Simulation summary

| formula | theory | remark | adatom adsorption energy, E_ads = E(slab+atom) − E(slab) − E(atom) [eV] |
|---|---|---|---|
| single H adatom on bare CoSi2(111), ending in a Si-Co-Si trilayer | RPBE | not checked against measurements | -2.652 |
| single Os_ad on clean NiSi(010) (standard Pnma setting, b shorter than a and c) | rev-vdW-DF2 | the same calculation in r2SCAN+rVV10 missed its lab check on metal adatoms; the thin slab distorts; the surface is metastable, as it has a lower form | -8.212 |
| lone Pb adatom on an octahedrally coordinated (1T) PtSe2 monolayer | rev-vdW-DF2 | the same calculation in r2SCAN+rVV10 missed its lab check on metal adatoms | -1.783 |
| single Si adatom on Si(100)-(2×1), with one Cl on each dimer atom | r2SCAN+rVV10 | not checked against measurements; a lower site may have been missed; the adatom is metastable, as it's lower once it enters or rearranges the surface | -2.082 |
| Au adatom on bare ZrN(100) | rev-vdW-DF2 | the same calculation in r2SCAN+rVV10 missed its lab check on metal adatoms; the program warned about an electronic state | -3.220 |
| single Mg adatom on one-layer WSe2 | PBEsol | the same calculation in r2SCAN+rVV10 missed its lab check on metal adatoms | -0.302 |
| lone Si adatom on an octahedrally coordinated (1T) PtS2 monolayer | rev-vdW-DF2 | not checked against measurements | -2.329 |
| Pd adatom on Ti(0001) | RPBE | the same calculation in r2SCAN+rVV10 missed its lab check on metal adatoms | -4.232 |
| H adatom on Ru(10-10) | RPBE | not checked against measurements; the program warned about an electronic state; the slab's magnetism may be an artefact | -2.699 |
| a single Co adatom on two layers of pseudomorphic Mo on Ta(110) | RPBE | the same calculation in r2SCAN+rVV10 missed its lab check on metal adatoms; the added element's arrangement is assumed | -3.763 |
| a single Mg adatom on 4H-SiC(0001), with one H on each top Si atom | HSE06+D3(BJ)//r2SCAN+rVV10 | the same calculation in r2SCAN+rVV10 missed its lab check on metal adatoms | -0.259 |
| Fe adatom on Mo(211) | r2SCAN+rVV10 | this method missed its lab check on metal adatoms; the slab's magnetism may be an artefact | -4.592 |
| isolated W adatom on one Pt layer pseudomorphic with Ir(111) | r2SCAN+rVV10 | this method missed its lab check on metal adatoms; the added element's arrangement is assumed | -4.702 |
| Ti single adatom on graphene, 3% biaxial stretch | PBEsol | the same calculation in r2SCAN+rVV10 missed its lab check on metal adatoms; a closer site of lower spin may have been missed | -2.478 |
| Mg adatom on bare GaAs(110) | rev-vdW-DF2 | the same calculation in r2SCAN+rVV10 missed its lab check on metal adatoms | -1.292 |
| Os adatom on Pd(111) | PBEsol | the same calculation in r2SCAN+rVV10 missed its lab check on metal adatoms; functionals disagree on its spin | -5.395 |
| F adatom on Rh(100) | r2SCAN+rVV10 | not checked against measurements; the program warned about an electronic state | -3.987 |
| lone Cu adatom on an octahedrally coordinated (1T) ZrS2 monolayer | HSE06+D3(BJ)//r2SCAN+rVV10 | the same calculation in r2SCAN+rVV10 missed its lab check on metal adatoms; the program warned about an electronic state; may depend on the cell and k-mesh | -2.757 |
| Sn adatom on Zr(0001) | RPBE | the same calculation in r2SCAN+rVV10 missed its lab check on metal adatoms; the program warned about an electronic state; the slab's magnetism may be an artefact | -3.622 |
| a single Ti adatom on bare β-Mo2N(001) | RPBE | the same calculation in r2SCAN+rVV10 missed its lab check on metal adatoms | -3.887 |
| isolated Co(ads) on biaxially strained Cu(100) (ε = −3%, compressive) | RPBE | the same calculation in r2SCAN+rVV10 missed its lab check on metal adatoms | -2.624 |
| single N adatom on one-layer WS2 | PBEsol | not checked against measurements; the adatom is metastable, as it's lower once it enters or rearranges the surface | -1.652 |